First-principles data

wet-etch step in which HF in water breaks the Ga-N bond of the GaN cluster model GaCl2(H2O)-NH2, 3 further explicit waters, etchant at 1 mol/L, a path on which the metal first binds the new group
functional: ωB97M-V/SMD//B3LYP-D4
remark: this method missed its lab check; the change with temperature is unreliable; the metal has fewer neighbors than in many solids, so may react far more easily than its film; the metal may hold too few waters; ωB97M-V's barriers on metals are below measured ones
Gibbs energy barrier at 80 °C (largest rise from the reactants or any minimum reached first): 49.2 kJ/mol
log10 of the Eyring rate per bond in s⁻¹ (80 °C, 1 mol/L of etchant): 5.6

Si–C bond-breaking reaction of SiF3-CH2Si(OH)3 (a cluster modeling SiC or SiCO) with F⁻ in water, 3 further explicit waters, etchant at 1 mol/L, associative path
functional: ωB97M-V/SMD//B3LYP-D4
remark: this method missed its lab check; the change with temperature is unreliable
Gibbs energy barrier at 80 °C (largest rise from the reactants or any minimum reached first, even off the path): 121.9 kJ/mol
log10 of the Eyring rate per bond in s⁻¹ (80 °C, 1 mol/L of etchant): -5.2

breaking of the silicon–silicon bond in SiH3-SiH3 (a molecular model of silicon) by the HF2⁻ ion in water, 4 further explicit waters, etchant at 1 mol/L, associative path
functional: ωB97M-V/SMD//B3LYP-D4
remark: this method missed its lab check; the change with temperature is unreliable
Gibbs energy barrier at 80 °C (largest rise from the reactants or any minimum reached first): 105.7 kJ/mol
log10 of the Eyring rate per bond in s⁻¹ (80 °C, 1 mol/L of etchant): -2.8

HF2⁻-induced Ge-H bond rupture in the GeH(SiH3)2-H cluster of SiGe, with NH4⁺, in water, 3 further explicit waters, etchant at 1 mol/L, its parts already together, direct path with no adduct
functional: ωB97M-V/SMD//B3LYP-D4
remark: this method missed its lab check; the change with temperature is unreliable; ωB97M-V's barriers for Ge and SiGe are far above those from measured etch rates
Gibbs energy barrier at 80 °C (largest rise from the reactants or any minimum reached first): 142.2 kJ/mol
log10 of the Eyring rate per bond in s⁻¹ (80 °C, 1 mol/L of preassociated etchant): -8.2

the aqueous cleavage of the Ge-O bond of Ge(GeH3)3-OGeH3 (a cluster model of germanium's native oxide) by acid hydrolysis with H3O⁺, 3 further explicit waters, etchant at 1 mol/L, associative path
functional: ωB97M-V/SMD//B3LYP-D4
remark: this method missed its lab check; the change with temperature is unreliable; rough, as its top isn't a saddle
Gibbs energy barrier at 80 °C (largest rise from the reactants or any minimum reached first): 39.6 kJ/mol
log10 of the Eyring rate per bond in s⁻¹ (80 °C, 1 mol/L of etchant): 7.0
Gibbs energy barrier at 160 °C (largest rise from the reactants or any minimum reached first): 54.1 kJ/mol
log10 of the Eyring rate per bond in s⁻¹ (160 °C, 1 mol/L of etchant): 6.4